Simulation summary

gas-phase dissociative electron attachment e⁻ + TiCl2(OEt) → TiCl2 + OEt⁻ by B2GP-PLYP-D3(BJ)//ωB97X-D3(BJ) (remark: not checked against measurements) → thermochemical threshold at 0 K 3.02 eV
RuTi (Pm-3m), neutral V_Ti, rich limits from the elemental reference phases or the onset of spontaneous vacancy formation, neglecting secondary compound phases by RPBE on r2SCAN geometries (remark: not checked against measurements) → Ru-rich formation energy 1.90 eV, Ti-rich formation energy 3.38 eV